Simulation summary

Calculations on tetragonal In2AuRh2 [P4/mbm, tetragonal] with r2SCAN meta-GGA yield a DOS at the Fermi level of 0.39 per eV per atom.
Calculations on tetragonal SnAlFe6 [P4/mmm, tetragonal] with r2SCAN meta-GGA yield a DOS at the Fermi level of 0.50 per eV per atom.
Calculations on hexagonal Zr5CSb3 [P63/mcm, hexagonal] with r2SCAN meta-GGA yield a DOS at the Fermi level of 0.69 per eV per atom.
With r2SCAN meta-GGA, we obtain for orthorhombic RuMnAs [Pnma, orthorhombic] a DOS at the Fermi level of 0.12 per eV per atom.